First-principles data

AlB2-type B₂Mg, (10-12) facet by GGA-PBEsol => γ_surf 2.15 J m⁻²
BaCuO₆Se₂ (C2/c, monoclinic) by r2SCAN+U => largest atom-resolved magnetic moment 0.69 Bohr magnetons, saturation magnetic polarisation J_s 0.00 T, FM stabilisation energy against the most favourable competing order -6 meV per magnetic atom
AsBi₂S₂ (C2/m, monoclinic) by derived from AMSET without the carriers' screening of phonons (r2SCAN's bands fitted to HSE06's, with spin-orbit coupling), and from the phonons' Boltzmann equation (r2SCAN+rVV10) => peak n-type ZT at 600 K with the lattice thermal conductivity scaled from 300 K 0.404
PrInO3 (Pnma) by r2SCAN meta-GGA => atomic volume 13.8 Å3/atom
CaIn (Pm-3m, cubic) by r2SCAN+rVV10 => shear modulus 23 GPa, Young's modulus 58 GPa
HfScSi₂ (Amm2, orthorhombic) by r2SCAN, for the best-conducting or the mean polarisation (remark: above a zero of ε1 at 1.65 eV that is too damped to count) => lowest plasmon energy (best-conducting or mean polarization) 17.67 eV
MgPt₈ (I4/mmm, tetragonal), (4 1 1) facet by r2SCAN meta-GGA => γ_surf 1.85 J m⁻²
Y2GaTe (Cmcm), (010) surface by r2SCAN meta-GGA => γ_surf 0.27 J m⁻²
Ge₂Sc₇Te₂ (Imm2, orthorhombic) by GGA-PBEsol => density ρ 4.99 g/cc, E_hull (compound itself excluded from the hull) 43 meV atom⁻¹, DOS(E_F) 1.02 per eV per atom
LaCoPO (P4/nmm) by r2SCAN meta-GGA => atomic volume 16.4 Å3/atom
hexagonal GaInO₃ (P6₃/mmc, hexagonal) by a thermal average over PBEsol's bands (fitted to HSE06's) => electron conductivity mass m*_c from the HSE06 band structure 0.247 m₀
Sc3PtAl3Ge2 (P-62m) by r2SCAN meta-GGA => shear modulus 73 GPa, Young's modulus 181 GPa
B₂Cr₅Si (I4/mcm, tetragonal), (0 0 1) facet by r2SCAN meta-GGA => γ_surf 2.54 J m⁻²
Be₂CuGaS₄ (I-42m, tetragonal) by r2SCAN meta-GGA => density ρ 3.53 g/cc, E_hull (compound itself excluded from the hull) 27 meV atom⁻¹, E_coh per atom 4.20 eV/atom
rhombohedral Ni3Se2 (R32) by r2SCAN, intrinsic part, bands filled at 300 K => r2SCAN spin Hall conductivity with spin polarization parallel to the spin current 43 ħ/e S/cm, spin Hall conductivity (r2SCAN) 126 ħ/e S/cm
O₁₂UY₆ (R-3, rhombohedral) by r2SCAN meta-GGA => calculated band gap E_g 2.17 eV
Li2SrAg2 (I4/mmm), (112) surface by r2SCAN meta-GGA => electron work function 3.11 eV
CdMg₂Te₃ (Cc, monoclinic) by HSE06 hybrid DFT => calculated minimum vertical gap between the valence and conduction bands 2.65 eV
GeO₈Ti₃ (C222, orthorhombic) by HSE06 hybrid DFT => calculated band gap E_g 3.96 eV
Al₈CaMn₄ (I4/mmm, tetragonal) by r2SCAN meta-GGA => density ρ 3.81 g/cc, E_hull (compound itself excluded from the hull) 16 meV atom⁻¹, E_coh per atom 3.66 eV/atom, DOS(E_F) 0.44 per eV per atom
Al₃Ca₈Fe₅O₂₀ (Pm, monoclinic) by r2SCAN+U => shear modulus 71 GPa, Young's modulus 181 GPa
Cd₃Na₁₃ (Amm2, orthorhombic) by r2SCAN+rVV10 => magnetic moment per atom 0.00 Bohr magnetons per atom
Nd₂Si₃Zn (P6/mmm, hexagonal) by r2SCAN, from the optical spectrum => plasma frequency of the Drude term 3.04 eV
BiO₆Sr₂Tm (P2₁/c, monoclinic), (1 1 1) facet by r2SCAN meta-GGA => γ_surf 1.27 J m⁻²